Calculated properties

| Formula | Symmetry | Method | Largest atomic spin magnetic moment [Bohr magnetons] |
|---|---|---|---|
| CuMnZr2F11 | C2/m | PBE+U | 4.690 |
| Na3LiNiO3 | Cc | r²SCAN | 1.440 |